Calculated properties

- ordered Ga0.125Al0.875As (P-4m2), +2% biaxial strain in the (001) plane: GGA-PBE strain energy per atom 6.002 meV/atom, mean in-plane normal stress in the tension-positive convention 2.003 GPa